* Zr₂As in P6̄2m: hybrid DFT (HSE06) bulk elastic modulus 140 GPa